DFT results

oxygen at the Σ17 (530) symmetric grain boundary with tilt axis [001] in body-centred cubic molybdenum, interstitial, 3.46 solute atoms per nm² by r2SCAN + Landauer transport (remark: this method missed its lab check on pure metals' clean boundaries; the solute changed the boundary's structure; may not be converged) → segregation-induced change in GB specific resistance 0.219 fΩ m², ASR (area-specific resistance) 1.08 fΩ m², average electron reflection coefficient 56.4 %, G/A (Landauer) 0.5224 ×10¹⁵ S/m²
Cl occupying Al sites at a symmetric tilt boundary in CsCl-type NiAl (Σ = 5, boundary plane (210), tilt axis [001]), 2.73 solute atoms per nm² by PBEsol + Landauer transport (remark: the same calculation in r2SCAN missed its lab check on pure metals' clean boundaries; may not be converged) → segregation-induced change in GB specific resistance 0.134 fΩ m², ASR (area-specific resistance) 0.917 fΩ m², average electron reflection coefficient 48.4 %, G/A (Landauer) 0.5277 ×10¹⁵ S/m²